{"formula": "P diffusion in bulk Rh", "xc": "GGA-PBEsol", "remark": "the same calculation in r2SCAN missed its lab check", "energy of P in the substitutional position above its ground-state configuration there [eV]": 0.00, "substitutional phosphorus–rhodium vacancy pair energy relative to the most stable phosphorus state there [eV]": 1.72, "energy difference between the P interstitial or interstitialcy and the most stable state of P there [eV]": 1.43}